{"formula": "cleavage of the Si–Si bond in the Si cluster model SiH2(SiH3)-SiH3 by aqueous HF2⁻", "case": "6 added explicit waters, c(etchant) = 1 mol/L, along the associative path", "xc": "PBE0-D3(BJ)/SMD//B3LYP-D4", "remark": "this method missed its lab check; in ωB97M-V/SMD it lies below a neighboring minimum, so is no barrier from that side", "Gibbs free energy change at 25 °C from the separated reactants to transition state 4 (in which 2 H transfers occur) [kJ mol⁻¹]": 105.0}
{"formula": "aqueous-phase F⁻ attack that cleaves the Si–N bond of the SiN_x model cluster SiF3-NHSiF3", "case": "3 added explicit waters, c(etchant) = 1 mol/L, along the associative path", "xc": "ωB97M-V/SMD//B3LYP-D4", "remark": "this method missed its lab check", "free energy of the Si–N bond-breaking transition state TS4 relative to the isolated reactants at 25 °C [kJ mol⁻¹]": -49.9, "ΔG_PC relative to isolated reactants (T = 25 °C) [kJ mol⁻¹]": -71.5}
{"formula": "the aqueous cleavage of the Si-Si bond of SiHF2-SiH3 (a cluster model of silicon) by HF2⁻ with NH4⁺", "case": "3 further explicit waters, etchant at 1 mol/L, its parts already together, associative path", "xc": "r2SCAN-D4/SMD//B3LYP-D4", "remark": "this method missed its lab check; in ωB97M-V/SMD it lies below a neighboring minimum, so is no barrier from that side", "Gibbs free energy change at 25 °C from the separated reactants to transition state 4 (in which 2 H transfers occur) [kJ mol⁻¹]": 13.1}
{"formula": "antimony-doped silicon cluster model SiF3–SbH2 undergoing Si–Sb bond cleavage by HF2⁻ (aq)", "case": "3 added explicit waters, c(etchant) = 1 mol/L, along the associative path", "xc": "r2SCAN-D4/SMD//B3LYP-D4", "remark": "this method missed its lab check", "G_rel of the 4th TS (H transfer, 25 °C, zero at separated reactants) [kJ mol⁻¹]": -28.6, "ΔG_PC relative to isolated reactants (T = 25 °C) [kJ mol⁻¹]": -124.4}
{"formula": "Si–Si bond-breaking reaction of F⁻ with SiF3-Si(SiH3)2GeH3, a cluster model for SiGe, in water", "case": "3 added explicit waters, c(etchant) = 1 mol/L, along the associative path", "xc": "PBE0-D3(BJ)/SMD//B3LYP-D4", "remark": "this method missed its lab check; in ωB97M-V/SMD it lies below a neighboring minimum, so is no barrier from that side", "Gibbs free energy change at 25 °C from the separated reactants to transition state 4 (in which 2 H transfers occur) [kJ mol⁻¹]": 4.1}